Computed values

We ran PBEsol (partly with r2SCAN force constants) + T-matrix and Boltzmann transport on Cd_{Si} in 3C-silicon carbide (q = +1, S = 3/2, without phonon–carrier scattering, n_def = 1×10²⁰ cm⁻³) (remark: the same calculation in r2SCAN missed its lab check on dopants that give free carriers; leaves out scattering by the defect's spin or reorientation; may not be converged in the phonon mesh; from a small supercell, whose images affect the defect strongly; sensitive to a small gap between the defect's levels) and found that its phonon thermal conductivity at room temperature with the defect's mass mismatch but unchanged force constants is 199 W/mK.